First-principles data

GaAs(110) with one OH adsorbed at each top-layer Ga site and one H at each top-layer As site, Cl atom (in Cl3Hf; bonded to Hf; Cl-Hf 2.36 Å) of the adsorbed product of the step O-H* + HfCl4 → O-HfCl3* + HCl, adsorbed at an areal density of 0.74/nm²
functional: PBEsol ΔSCF on r2SCAN+rVV10 geometries
remark: not checked against measurements; the surface is metastable, as it has a lower form; the product may have lower forms
Cl 2p3/2 core-level shift with respect to Hf-bound Cl in gaseous HfCl$_{4}$: -3.02 eV

Al + V system (two neutral atoms in free space), state: lowest found, energy reference: free atoms
functional: scalar-relativistic CCSD(T)
remark: not checked against measurements
interaction potential at an internuclear distance of 1.6 Å: 5.418 eV
interaction potential at an internuclear distance of 1.8 Å: 2.067 eV
interaction potential at an internuclear distance of 2 Å: 0.143 eV
interaction potential at an internuclear distance of 2.2 Å: -0.747 eV